Computed values

When the dilute limit of V doping in Ni2Si3 (P6_3/mmc) is calculated with DFT (r2SCAN), the solution energy of V on the Si site is 0.68 eV, the heat of solution of vanadium on the silicon sublattice at the solubility limit is 1.87 eV, the volume change per V atom substituting for Si is 1.1 Å3 and the V–vacancy binding energy for V on the Si site is 0.02 eV.